Computed values

reaction SiH2I2* → SiH2I* + I* on Si-terminated IrSi(011) (axes b < a < c) precovered with 2.5 CH2CHCH2 per nm², lateral cell area: 1.57 nm² by rev-vdW-DF2 (remark: the saddle is mainly another motion than the bond's breaking) -> stretched I-Si bond length in the TS geometry (bond breaking) 2.54 angstrom, modulus of the imaginary harmonic frequency of the transition structure on a rigid slab 92 cm⁻¹, Q_ads^TS (Bader, net) 0.06 e, ΔE_ZPE‡ for the forward reaction -0.08 eV